Simulation summary

According to RPBE//rev-vdW-DF2, the dissociation of adsorbed CCHCHCHCCHO into adsorbed CCCHCHCCHO and H on Mo(111) has a forward activation barrier from the adsorbed reactant of 0.30 eV.
At the r2SCAN+rVV10//rev-vdW-DF2 level, C54-TiSi2(111), Si-terminated: cyclo[CH2CH2CH2CHCH]* → cyclo[CH2CH2CHCHCH]* + H* (remark: the same calculation in rev-vdW-DF2 missed its lab check) shows a forward activation barrier from the adsorbed reactant of 1.07 eV and a TS energy vs. gas-phase reactant of 0.20 eV.
At the optB88-vdW//rev-vdW-DF2 level, the reaction Rh(Me-amd)(CO)* → Rh(Me-amd)* + CO* on Si-terminated MnP-type RhSi(011) (axes b < a < c) (Me-amd: N,N'-dimethylacetamidinate) (remark: the same calculation in rev-vdW-DF2 missed its lab check) shows a forward activation barrier from the adsorbed reactant of 1.19 eV.
According to RPBE//rev-vdW-DF2, the reaction BC* → B* + C* on Ru(10-15) has a forward activation barrier from the adsorbed reactant of 0.98 eV.
At the optB88-vdW//rev-vdW-DF2 level, SiH3OCH(CH2N(CH3)2)(CH3)* → dmap* + SiH3* on Si-terminated NiSi2(111) (dmap: 1-dimethylamino-2-propoxide) (remark: the same calculation in rev-vdW-DF2 missed its lab check; it probably has a faster way to split) shows a forward activation barrier from the adsorbed reactant of 0.57 eV and a TS energy vs. gas-phase reactant of -0.46 eV.
At the r2SCAN+rVV10//rev-vdW-DF2 level, the dissociation of adsorbed CH2CC into adsorbed CHCC and H on Ir(211) (remark: the same calculation in rev-vdW-DF2 missed its lab check) shows a forward activation barrier from the adsorbed reactant of 1.12 eV.
According to RPBE//rev-vdW-DF2, the reaction Rh(hfac)(CO)2* → Rh(CF3C(O)CC(CF3)O)(CO)2* + H* on Rh(111) (hfac: hexafluoroacetylacetonate) has a forward activation barrier from the adsorbed reactant of 1.28 eV and a TS energy vs. gas-phase reactant of 0.88 eV.
According to r2SCAN+rVV10//rev-vdW-DF2, HBr* → Br* + H* on Si-terminated tetragonal MoSi2(112) (remark: the same calculation in rev-vdW-DF2 missed its lab check) has a forward activation barrier from the adsorbed reactant of 0.08 eV and a TS energy vs. gas-phase reactant of -0.24 eV.
At the rev-vdW-DF2 level, the reaction Cu(CF3C(O)CC(CF3)O)(vtms)* → Cu(vtms)* + CF3C(O)CC(CF3)O* on Al-terminated θ-CuAl2(001) (vtms: vinyltrimethylsilane, SiC5H12) (remark: this method missed its lab check) shows a forward activation barrier from the adsorbed reactant of 0.88 eV.
According to r2SCAN+rVV10//rev-vdW-DF2, the surface reaction CH3CH2CH2C(a) → CH3CH2CHC(a) + H(a) on the Si termination of TiSi(210) (unit cell axes b < c < a) (remark: the same calculation in rev-vdW-DF2 missed its lab check) has a forward activation barrier from the adsorbed reactant of 0.66 eV.
At the RPBE//rev-vdW-DF2 level, the conversion of surface-bound SiIN(C(CH3)(NCH(CH3)2))(CH(CH3)2) to surface-bound SiN(C(CH3)(NCH(CH3)2))(CH(CH3)2) plus one iodine adatom on the nickel/silicon-terminated (111) face of NiSi (remark: the surface itself rearranges; the saddle has no imaginary mode on a rigid slab; the top lies below the separated reactants or products) shows a forward activation barrier from the adsorbed reactant of -0.26 eV.
At the r2SCAN+rVV10//rev-vdW-DF2 level, the reaction AlClF2* → AlF2* + Cl* on Al-terminated Al3Ti(110) (remark: the same calculation in rev-vdW-DF2 missed its lab check) shows a forward activation barrier from the adsorbed reactant of 0.51 eV and a TS energy vs. gas-phase reactant of -1.90 eV.
At the optB88-vdW//rev-vdW-DF2 level, formation of cyclo[C(CH2CH3)CH2CH2CH2CH2]* and H* from cyclo[CH(CH2CH3)CH2CH2CH2CH2]* on the Ni(111) facet (remark: the same calculation in rev-vdW-DF2 missed its lab check) shows a forward activation barrier from the adsorbed reactant of 1.11 eV and a TS energy vs. gas-phase reactant of 0.23 eV.
At the RPBE//rev-vdW-DF2 level, the reaction Al(CH2CHCH2)I2* → AlI2* + CH2CHCH2* on Al/Ir-terminated IrAl(110) shows a forward activation barrier from the adsorbed reactant of 0.65 eV and a TS energy vs. gas-phase reactant of -1.29 eV.
At the optB88-vdW//rev-vdW-DF2 level, the reaction Hf(N(CH3)2)4(NH)* → Hf(N(CH3)2)4* + NH* on Hf/N-terminated HfN(100) (remark: the same calculation in rev-vdW-DF2 missed its lab check; the program warned about an electronic state) shows a forward activation barrier from the adsorbed reactant of 1.94 eV.
According to RPBE//rev-vdW-DF2, the reaction CH2CHCH2O* → CHCHCH2O* + H* on Co(0001) has a forward activation barrier from the adsorbed reactant of 0.68 eV.
At the RPBE//rev-vdW-DF2 level, *AlF → *Al + *F on the mixed Al/Rh-terminated RhAl(110) surface shows a forward activation barrier from the adsorbed reactant of 1.73 eV and a TS energy vs. gas-phase reactant of -0.87 eV.
According to rev-vdW-DF2, the reaction CH2N(CH2)CH2C(CH2)O* → CH2C(CH2)O* + CH2NCH2* on Cu(111) (remark: this method missed its lab check) has a forward activation barrier from the adsorbed reactant of 0.96 eV.
At the RPBE//rev-vdW-DF2 level, the reaction SiCl2* → SiCl* + Cl* on Si-terminated Mo3Si(110) shows a forward activation barrier from the adsorbed reactant of 0.31 eV and a TS energy vs. gas-phase reactant of -1.35 eV.
According to rev-vdW-DF2, the reaction SiCl3* → SiCl2* + Cl* on Ni-terminated δ-Ni2Si(100) (axes b < a < c) (remark: this method missed its lab check) has a forward activation barrier from the adsorbed reactant of 0.22 eV.
According to optB88-vdW//rev-vdW-DF2, scission of CH3CH(CH3)CH3* into CH3CH(CH2)CH3* and H* on γ-TiAl(110) terminated by Al (remark: the same calculation in rev-vdW-DF2 missed its lab check) has a forward activation barrier from the adsorbed reactant of 1.62 eV and a TS energy vs. gas-phase reactant of 1.21 eV.
According to r2SCAN+rVV10//rev-vdW-DF2, CH3OH(ads) → CH3(ads) + OH(ads) on mixed-terminated (Al/Co) CoAl(110) (remark: the same calculation in rev-vdW-DF2 missed its lab check; the energy of spin polarization is rev-vdW-DF2's; the program warned about an electronic state; the slab's lower magnetic state isn't used) has a forward activation barrier from the adsorbed reactant of 1.24 eV and a TS energy vs. gas-phase reactant of 0.60 eV.
According to optB88-vdW//rev-vdW-DF2, CH3NH2* dissociation to CH3NH* + H* on the TiN(100) surface exposing both N and Ti (remark: the same calculation in rev-vdW-DF2 missed its lab check) has a forward activation barrier from the adsorbed reactant of 1.14 eV and a TS energy vs. gas-phase reactant of 0.06 eV.
According to r2SCAN+rVV10//rev-vdW-DF2, SiH2F2* ⟶ SiHF2* + H* at the Si-terminated (011) facet of PtSi (lattice constants b < a < c) (remark: the same calculation in rev-vdW-DF2 missed its lab check) has a forward activation barrier from the adsorbed reactant of 0.31 eV and a TS energy vs. gas-phase reactant of 0.03 eV.